First-principles data

α-Al2O3 (R-3c), interstitial F / r2SCAN with HSE06 band edges (remark: a lower state may be missing; the host's gap may be too narrow; the carriers probably lie mostly on the host's atoms) / transition level above valence band (+2/+1) 1.13 eV / transition level below conduction band (+2/+1) 6.98 eV / transition level above valence band (+1/-1) 2.61 eV / transition level below conduction band (+1/-1) 5.50 eV
cubic C (carbon) (Fd$\bar{3}$m), $\mathrm{Cl_{i}}$ / DD-RSH-CAM (remark: a lower state may be missing; this method missed its lab check) / transition level above valence band (+1/0) 2.10 eV / transition level below conduction band (+1/0) 3.46 eV / transition level above valence band (0/-1) 3.22 eV / transition level below conduction band (0/-1) 2.34 eV
baddeleyite-type hafnium oxide, $\mathrm{Ru_{Hf}}$, most favourable atomic arrangement for each defect charge / DD-r2SCAN (remark: not checked against measurements) / transition level above valence band (0/-1) 3.20 eV / pressure coefficient of the transition level's height above the valence band (0/-1) 20 meV/GPa / pressure coefficient of the transition level's depth below the conduction band (0/-1) -12 meV/GPa
substitutional Cl on the Se site in a freestanding puckered SnSe monolayer / dielectric-dependent range-separated hybrid r2SCAN (remark: the defect holds the carrier little better than the perfect sheet does; the same atoms are lower as another defect; a charge is only barely stable; such values missed their lab check) / transition level above valence band (-1/-2) 2.01 eV / transition level below conduction band (-1/-2) 0.18 eV / transition level relative to the vacuum level (-1/-2) -3.07 eV
β-silicon nitride (P6$_{3}$/m), $\mathrm{Si_{N}}$–$\mathrm{V_{N}}$, on N bonded to 3 Si at 1.73 Å on average and N bonded to 3 Si at 1.74 Å on average, magnetization 0 μB per cell at charge +2 and 1 μB per cell at charge +1, not the lowest-energy form at charge +2 / DFT-HSE06 / transition level above valence band (+2/+1) 1.45 eV / transition level below conduction band (+2/+1) 4.32 eV
diamond cubic Si (Fd-3m), As on Si's site next to As on Si's site, in its lowest form at each charge / DFT-HSE06 (remark: the pair may not be bound) / transition level above valence band (+1/0) 0.84 eV / pressure coefficient of the transition level's height above the valence band (+1/0) -4 meV/GPa / pressure coefficient of the transition level's depth below the conduction band (+1/0) -13 meV/GPa
Mo vacancy in free-standing monolayer 2H-MoS$_{2}$ under 4% biaxial tensile strain / rev-vdW-DF2 (remark: such values missed their lab check) / transition level above valence band (-1/-2) 1.38 eV / transition level below conduction band (-1/-2) -0.48 eV / transition level relative to the vacuum level (-1/-2) -4.56 eV
rhombohedral ZnInGaO$_{4}$ (indium gallium zinc oxide) (R3m), $\mathrm{Sc_{Zn}}$ / r2SCAN with HSE06 band edges + a hydrogenic model with r2SCAN's band mass (remark: less sure for a partly filled d or f shell; the host's gap may be too narrow; this method missed its lab check) / transition level above valence band (+1/0) 3.00 eV / transition level below conduction band (+1/0) 0.03 eV
wurtzite aluminum nitride (P6$_{3}$mc), $\mathrm{V_{Al}}$–$\mathrm{V_{N}}$, most favourable atomic arrangement for each defect charge / DD-r2SCAN (remark: not checked against measurements) / transition level above valence band (0/-1) 2.73 eV / pressure coefficient of the transition level's height above the valence band (0/-1) -23 meV/GPa / pressure coefficient of the transition level's depth below the conduction band (0/-1) 67 meV/GPa
wurtzite zinc oxide, $\mathrm{V_{Zn}}$, net magnetization 2 μB (q = 0), 1 μB (q = -1) / DD-r2SCAN / transition level above valence band (0/-1) 1.26 eV / transition level below conduction band (0/-1) 2.09 eV
quartz (silica) (P3$_{2}$21), $\mathrm{Be_{Si}}$, net magnetization 1 μB (q = -1), 0 μB (q = -2) / DFT-HSE06 / transition level above valence band (-1/-2) 3.44 eV / transition level below conduction band (-1/-2) 4.38 eV
tetragonal ZrO$_{2}$ (zirconia) (P4$_{2}$/nmc), $\mathrm{Mn_{Zr}}$ / DD-RSH-CAM (remark: less sure for a partly filled d or f shell; this method missed its lab check) / transition level above valence band (-2/-3) 6.34 eV / transition level below conduction band (-2/-3) 0.32 eV
tungstenite (tungsten disulfide) (P6$_{3}$/mmc), $\mathrm{C_{S}}$ / r2SCAN+rVV10 with HSE06 band edges / transition level above valence band (0/-1) 0.65 eV / transition level below conduction band (0/-1) 0.93 eV
isolated H adatom on an unsupported 1T-SnSe$_{2}$ monolayer / rev-vdW-DF2 (remark: a shallow level, mostly set by the cell's size; depends on the cell's size; such values missed their lab check) / transition level above valence band (+1/0) 0.40 eV / transition level below conduction band (+1/0) 0.31 eV / transition level relative to the vacuum level (+1/0) -5.77 eV
Cu on Mo's site in free-standing monolayer 2H-MoSe2 / rev-vdW-DF2 (remark: such values missed their lab check) / transition level above valence band (-1/-2) 1.73 eV / transition level below conduction band (-1/-2) -0.23 eV / transition level relative to the vacuum level (-1/-2) -3.81 eV
cubic yttrium oxide, $\mathrm{Pb_{Y}}$, at the 8a Wyckoff position with 6 O nearest neighbours, average distance 2.28 Å / DD-RSH-CAM (remark: spin-orbit coupling matters here, and is left out; a charge may not be stable; the carriers may be the host's own; the host's gap may be too wide; this method missed its lab check) / transition level above valence band (-1/-2) 6.39 eV / transition level below conduction band (-1/-2) 0.69 eV / transition level above valence band (-2/-3) 6.55 eV / transition level below conduction band (-2/-3) 0.53 eV